Calculated properties

Q: What does DFT (r2SCAN) give for the point defect V$_{\mathrm{In}}$ (q = 0) (site 2 of 3) in CaAg$_{6}$In$_{6}$ [No. 12] (26-atom host supercell, chemical potentials taken from the elemental phases)?
A: The ΔE$_{f}$ is 1.0 eV.

Q: What does DFT (PBEsol) give for CaY$_{2}$ZrP$_{4}$ [No. 10]?
A: The DOS near E$_{F}$ (about ±0.4 eV) is 0.178 states/eV per atom.

Task: estimate the rVV10 result for a sheet of Au2BrI [P42cm] (4 layers) (remark: doubtful).
Answer: electron affinity 3.4 eV

Q: What does DFT (r2SCAN) give for the (100) NbZnGa surface [No. 129] (9.2 Å thick film)?
A: The mean NN distance is 2.564 Å, the slab thickness between the outermost nuclei is 7.912 Å and the min. internuclear distance is 2.493 Å.